{"formula": "antifluorite PtK2Br6", "case": "+3% equibiaxial strain in (001)", "xc": "LDA", "remark": "doubtful", "mean electronic relative permittivity": 4.935, "long-wavelength refractive index (mean over directions)": 2.221}
{"formula": "hexagonal CdSe", "sg": "P63mc, No. 186", "case": "in the CdS lattice", "xc": "PBEsol", "remark": "doubtful", "mean electronic relative permittivity": 7.615, "long-wavelength refractive index (mean over directions)": 2.760, "experiment": "unstrained CdSe (P63mc): electronic permittivity 6.1, refractive index 2.45"}
{"formula": "cubic RbCdF3", "sg": "Pm-3m", "xc": "PBE", "mean electronic relative permittivity": 2.427, "long-wavelength refractive index (mean over directions)": 1.558, "birefringence (extraordinary less ordinary index)": 0.000}
{"formula": "GaY3N4", "sg": "P3m1", "xc": "PBE", "remark": "doubtful", "mean electronic relative permittivity": 7.068}
{"formula": "GeSiO4", "sg": "Cmmm", "case": "on the lattice of TiSiO4", "xc": "PBEsol", "mean electronic relative permittivity": 4.030, "long-wavelength refractive index (mean over directions)": 2.008}
{"formula": "trigonal BaSb2O6", "sg": "P-31m, No. 162", "xc": "LDA", "mean electronic relative permittivity": 3.552, "long-wavelength refractive index (mean over directions)": 1.885, "birefringence (extraordinary less ordinary index)": -0.153}
{"formula": "trigonal ordered Al0.5Ga0.5As", "sg": "P3m1, No. 156", "case": "in the AlGaP2 lattice", "xc": "PBEsol", "remark": "doubtful", "mean electronic relative permittivity": 10.45, "long-wavelength refractive index (mean over directions)": 3.233}
{"formula": "WSeTe", "sg": "P-6m2", "case": "-0.75% biaxial strain in the (0001) plane", "xc": "PBE+D3(BJ)", "remark": "doubtful", "mean electronic relative permittivity": 15.70, "long-wavelength refractive index (mean over directions)": 3.963}